Computed values

formula & system & method & remark & Bader charge of Hf (ground state) [e] & Bader charge of Hf (with the core hole, counting its charge) [e] \\
\hline
hydroxylated monoclinic HfO2(001), with 7.6 bridging OH per nm² & surface Hf atom (bonded to 6 O, and to F of the adsorbate; 1.1 Å below the adsorbate-free surface's top heavy atom) beside reacted hexafluorobutadiene (turned into C4HF6 (with H from the slab, on Hf and O)), coverage 0.95 per nm² & r²SCAN on r²SCAN+rVV10 geometries & other products may be lower & 2.64 & 2.80 \\